HSE06 gives Sn incorporated on the As sublattice (SnAs) in zincblende AsGa [F-43m, #216] (charge 0, spin 1/2, about C1 symmetry, nucleus: As with 4 Ga at 2.45 to 2.47 Å, 3.99 Å from the atom with the most spin) (remark: probably depends on the cell's size; sensitive to the k-mesh; the isotropic part lacks core polarization; in a test radical the isotropic part was over 25% off the all-electron value) an isotropic ⁷⁵As hyperfine coupling a of 16.1 MHz and an axial ⁷⁵As hyperfine coupling b (A∥ = a + 2b) of 17.7 MHz.